antimony pentasulfide (Sb2S5) (space group No. 43)
functional: GGA-PBEsol
aggregate shear-wave velocity V_S: 1.022 km s⁻¹
θ_D from the mean sound velocity: 103.0 K

ordered Na2Se0.25S0.75 (space group No. 221)
functional: PET-OMat-S (machine-learned potential)
aggregate shear-wave velocity V_S: 2.644 km s⁻¹
θ_D from the mean sound velocity: 301.0 K

Ga4PAs2Sb (space group P-4m2)
functional: GGA-PBEsol
aggregate shear-wave velocity V_S: 2.819 km s⁻¹
θ_D from the mean sound velocity: 325.9 K

In4AlP3As2 (space group No. 160)
functional: GGA-PBEsol
aggregate shear-wave velocity V_S: 2.571 km s⁻¹
θ_D from the mean sound velocity: 290.6 K